DFT results

unsupported (001) nanosheet comprising 6 cationic layers of m-ZrO2 (P21/c), bare 2×1 supercell of 54 Å² with 1 Ti substituting for Zr, dopants in cation layer 2 from the surface by LDA on r²SCAN+rVV10 geometries (remark: the same calculation in r2SCAN+rVV10 missed its lab check) -> E_segr relative to Ti in the middle of the slab (negative means segregation is preferred) -0.167 eV per Ti